[r2SCAN+rVV10] triclinic C22H22CoN4O6 (space group P-1): theoretical Eg (monolayer) = 1.30 eV
[HSE] AgPtCl6 (space group C2/c): theoretical Eg (monolayer) = 1.29 eV
[HSE] Tl2CoBr2F2 (space group C2/m): theoretical Eg (monolayer) = 3.86 eV
[r2SCAN+rVV10] monoclinic CeSe2Cl2 (space group C2/m): theoretical Eg (monolayer) = 0.68 eV, theoretical lowest single-layer direct bandgap = 0.69 eV
[r2SCAN+rVV10] rhombohedral Sc2Te3 (space group R-3m): theoretical Eg (monolayer) = 0.87 eV, theoretical lowest single-layer direct bandgap = 1.39 eV, theoretical monolayer band gap with spin-orbit coupling = 0.58 eV
[HSE] monoclinic LiH2PO2 (space group C2/m): theoretical Eg (monolayer) = 6.68 eV
[HSE] triclinic USe2O7 (space group P-1): theoretical Eg (monolayer) = 4.43 eV
[HSE] tetragonal AcSbOSe2 (space group P4/nmm): theoretical Eg (monolayer) = 0.37 eV
[HSE] orthorhombic ZrSnTe4 (space group Cmc21): theoretical Eg (monolayer) = 1.21 eV
[HSE] rhombohedral Mg3MnCl8 (space group R-3m): theoretical Eg (monolayer) = 5.54 eV
[r2SCAN+rVV10] MgPSeS2 (space group C2/m): theoretical Eg (monolayer) = 2.93 eV
[HSE] triclinic C20H20CdN2O8 (space group P-1): theoretical Eg (monolayer) = 2.83 eV
[HSE] rhombohedral Ac2SnI2 (space group R-3m): theoretical Eg (monolayer) = 0.76 eV
[HSE] hexagonal ZrSe2 (space group P63mc): theoretical Eg (monolayer) = 1.19 eV
[HSE] tetragonal VO(PO4) (space group P4/nmm): theoretical Eg (monolayer) = 3.30 eV
[HSE] K2UBr6 (space group P-31m): theoretical Eg (monolayer) = 3.18 eV
[HSE] trigonal Mg2Ga2Te5 (space group P-3m1): theoretical Eg (monolayer) = 0.95 eV
[HSE] monoclinic NaCrP2Se6 (space group C2): theoretical Eg (monolayer) = 2.11 eV
[r2SCAN+rVV10] rhombohedral Sr2P (space group R-3m): theoretical Eg (monolayer) = 0.00 eV
[r2SCAN+rVV10] rhombohedral ordered Sn0.5Ge0.5Te (space group R3m): theoretical Eg (monolayer) = 0.55 eV, theoretical lowest single-layer direct bandgap = 1.28 eV
[HSE] monoclinic Gd(NO3)(OH)2 (space group P21): theoretical Eg (monolayer) = 5.92 eV
[HSE] C14H10CdN6S2 (space group P-1): theoretical Eg (monolayer) = 2.93 eV
[r2SCAN+rVV10] rhombohedral ErHCl (space group R-3m) (remark: 4f levels left out): theoretical Eg (monolayer) = 0.00 eV
[r2SCAN+rVV10] monoclinic C12H14AgN3O3S (space group Pc): theoretical Eg (monolayer) = 1.85 eV, theoretical lowest single-layer direct bandgap = 1.86 eV